MS2 gives Ti2NP (space group P63/mmc, #194) a volume of 12 Å³ per atom. r²SCAN predicts that Re2NiSn3 (space group Cmmm, #65) has a volume of 19 Å³ per atom. r²SCAN gives Ba2MgTe2Cl2 (space group I4/mmm, #139) a volume of 36 Å³ per atom. MACE-MPA-0 (machine-learned potential) gives BaIr2Ni (space group R3m, #160) a volume of 23 Å³ per atom. BLYP gives IrCuZn4 (space group P4/mmm, #123) a volume of 18 Å³ per atom. PET-MAD-S 1.6 (machine-learned potential) gives Pb3HgSTe3 (space group R3m) a volume of 31 Å³ per atom. PET-OMat-S (machine-learned potential) gives Sn3Pb3S2Se4 (space group C2, #5) (-1% biaxial strain in the (010) plane) a volume of 28 Å³ per atom. r2SCAN+rVV10 gives SnPbF2Br2 (space group Pm, #6) a volume of 26 Å³ per atom.